First-principles data

one N atom on free-standing monolayer 1H-MoS2 with two S vacancies, one in each face and as close as they can be was studied in rev-vdW-DF2 on r2SCAN+rVV10 geometries (remark: r2SCAN+rVV10 missed the one such barrier measured; bonds of the sheet break open; partly strain, at r2SCAN+rVV10's lattice constant), where its energy of the penetration transition state with respect to the isolated atom equals -6.54 eV, its energy of the penetration transition state referenced to ½ N2 equals -1.42 eV and its penetration TS energy referenced to an adatom on the defect-free sheet equals -5.09 eV.
Within rev-vdW-DF2 on r2SCAN+rVV10 geometries, single Re atom on freestanding GaS monolayer with one S vacancy in the top S layer (remark: the same calculation in r2SCAN+rVV10 missed its lab check; the top is a crossing of two electronic states; the highest hop lies on one face, not in the crossing) is found to have a transition-state energy relative to the isolated atom, for passage through the sheet of -0.45 eV and a saddle-point energy for permeation through the sheet, relative to an adatom on the pristine sheet of -0.18 eV.
Within RPBE-D3(0) on r2SCAN+rVV10 geometries, one Si atom on free-standing graphene with a six-atom hole (one ring) whose 6 rim atoms are replaced by O (remark: r2SCAN+rVV10 missed the one such barrier measured; bonds of the sheet break open; partly strain, at r2SCAN+rVV10's lattice constant) is found to have an energy of the penetration transition state with respect to the isolated atom of 0.61 eV and a penetration TS energy referenced to an adatom on the defect-free sheet of 1.04 eV.
one Re atom on a free-standing trigonal-prismatic (1H) MoTe2 monolayer missing one Te atom from its upper face was studied in RPBE on r2SCAN+rVV10 geometries (remark: the same calculation in r2SCAN+rVV10 missed its lab check; the top is a crossing of two electronic states), where its transition-state energy relative to the isolated atom, for passage through the sheet equals -0.61 eV and its saddle-point energy for permeation through the sheet, relative to an adatom on the pristine sheet equals 0.13 eV.
one H atom on free-standing graphene with a divacancy was studied in r2SCAN+rVV10 (remark: r2SCAN+rVV10 missed the one such barrier measured), where its energy of the penetration transition state with respect to the isolated atom equals -2.30 eV, its energy of the penetration transition state referenced to ½ H2 equals 0.03 eV and its penetration TS energy referenced to an adatom on the defect-free sheet equals -1.44 eV.
Within rev-vdW-DF2 on r2SCAN+rVV10 geometries, atomic boron (one atom) on free-standing pristine ML 1H-MoS2 (remark: r2SCAN+rVV10 missed the one such barrier measured; the top may be in a higher spin state; the top is a crossing of two spin states, not a saddle; partly strain, at r2SCAN+rVV10's lattice constant) is found to have an energy of the penetration transition state with respect to the isolated atom of -1.96 eV.
one Cl atom on free-standing graphene with an N-substituted divacancy (4 rim atoms replaced) was studied in RPBE-D3(0) on r2SCAN+rVV10 geometries (remark: r2SCAN+rVV10 missed the one such barrier measured; partly strain, at r2SCAN+rVV10's lattice constant), where its energy of the penetration transition state with respect to the isolated atom equals 2.34 eV, its energy of the penetration transition state referenced to ½ Cl2 equals 3.64 eV and its penetration TS energy referenced to an adatom on the defect-free sheet equals 3.33 eV.
Within rev-vdW-DF2 on r2SCAN+rVV10 geometries, one F atom on free-standing graphene with a single C vacancy whose 3 rim atoms are replaced by N (remark: r2SCAN+rVV10 missed the one such barrier measured; partly strain, at r2SCAN+rVV10's lattice constant) is found to have an energy of the penetration transition state with respect to the isolated atom of 1.03 eV, an energy of the penetration transition state referenced to ½ F2 of 2.21 eV and a penetration TS energy referenced to an adatom on the defect-free sheet of 2.92 eV.
Within HSE06-D3(BJ) on r2SCAN+rVV10 geometries, one N atom on free-standing graphene with a Stone-Wales defect (remark: r2SCAN+rVV10 missed the one such barrier measured; bonds of the sheet break open; partly strain, at r2SCAN+rVV10's lattice constant) is found to have an energy of the penetration transition state with respect to the isolated atom of -1.12 eV, an energy of the penetration transition state referenced to ½ N2 of 3.75 eV and a penetration TS energy referenced to an adatom on the defect-free sheet of -0.71 eV.
Within HSE06+rVV10 on r2SCAN+rVV10 geometries, one Cr atom on free-standing monolayer 1H-MoS2 with one S vacancy in the upper face, at 4% biaxial tension (remark: the same calculation in r2SCAN+rVV10 missed its lab check; the top is a crossing of two electronic states) is found to have a transition-state energy relative to the isolated atom, for passage through the sheet of -0.15 eV and a saddle-point energy for permeation through the sheet, relative to an adatom on the pristine sheet of 1.73 eV.
one Si atom on suspended h-BN monolayer with a four-atom hole around a removed N and its three neighbours, 6 rim dangling bonds each capped by one H was studied in r2SCAN+rVV10 (remark: r2SCAN+rVV10 missed the one such barrier measured), where its energy of the penetration transition state with respect to the isolated atom equals 0.35 eV and its penetration TS energy referenced to an adatom on the defect-free sheet equals 1.10 eV.
free-standing defect-free H-phase MoS2 monolayer with one Ta adatom, at 6% biaxial tensile strain was studied in RPBE on r2SCAN+rVV10 geometries (remark: the same calculation in r2SCAN+rVV10 missed its lab check; the top is a crossing of two electronic states), where its transition-state energy relative to the isolated atom, for passage through the sheet equals -3.86 eV.
one C atom on free-standing graphene with a divacancy rebuilt as three pentagons and three heptagons was studied in HSE06-D3(BJ) on r2SCAN+rVV10 geometries (remark: r2SCAN+rVV10 missed the one such barrier measured; bonds of the sheet break open; may not be converged; changing places with one of the sheet's atoms may be far easier; partly strain, at r2SCAN+rVV10's lattice constant), where its energy of the penetration transition state with respect to the isolated atom equals -4.30 eV and its penetration TS energy referenced to an adatom on the defect-free sheet equals -3.33 eV.